DFT results

* Cl on an Al site at the Σ5 (310)[001] symmetric tilt grain boundary of θ-phase CuAl$_{2}$, substituting for Al 3.0 Å from the boundary plane, one solute atom per 0.91 nm²: DFT-r2SCAN (remark: not checked against measurements; the solute relaxes over 1 Å off that site) segregation energy relative to a substitutional site in bulk CuAl$_{2}$ (negative = favorable segregation) -0.14 eV
* S substituting for Cu at the metastable form of the coincidence interface of Al-terminated θ-CuAl2(001) with N-terminated WC-type TaN(0001), substituting on the most compressed Cu site, one solute atom per 1.08 nm², matched at 3:15 surface cells, rotated by 15°, TaN strained by 0.1% and -3.7%: DFT-r2SCAN (remark: not checked against measurements; an idealized interface, with no sites tried inside the TaN; the clean interface may be only metastable; a lower structure may exist; the solute relaxes over 1 Å off that site) segregation energy relative to a substitutional site in bulk CuAl$_{2}$ (negative = favorable segregation) -1.04 eV
* S substituting for Cu at the coincidence interface of Al-terminated θ-CuAl2(001) with TiN(001), one solute atom per 0.72 nm², matched at 1:4 surface cells, rotated by 0°, TiN strained by 0.3% and 0.3%: RPBE (remark: not checked against measurements; an idealized interface, with no sites tried inside the TiN; the solute relaxes over 1 Å off that site) E$_{seg}$,min (from a substitutional site in bulk CuAl$_{2}$, negative if bound) -0.65 eV
* Cl substituting for Cu at the coincidence interface of Al-terminated θ-CuAl2(001) with O-terminated α-quartz SiO2(0001), one solute atom per 1.08 nm², matched at 3:5 surface cells, rotated by 15°, SiO2 strained by 3.5% and -0.4%: DFT-PBEsol (remark: not checked against measurements; an idealized interface, with no sites tried inside the SiO2; the partner has distorted; a lower structure may exist; the solute relaxes over 1 Å off that site) E$_{seg}$,min (from a substitutional site in bulk CuAl$_{2}$, negative if bound) -3.08 eV
* Cu substituting for Al at the coincidence interface of Al-terminated θ-CuAl2(001) with Ti(0001), substituting on the most open Al site, one antisite atom per 1.08 nm², matched at 3:15 surface cells, rotated by 15°, Ti strained by 0.1% and -3.6%: DFT-r2SCAN (remark: not checked against measurements; an idealized interface, with no sites tried inside the Ti; the partner has distorted; may not be fully relaxed; the host has moments that may be an artifact; the interface was relaxed in a higher electronic state; the antisite atom relaxes over 1 Å off that site) segregation energy relative to a substitutional site in bulk CuAl$_{2}$ (negative = favorable segregation) -0.08 eV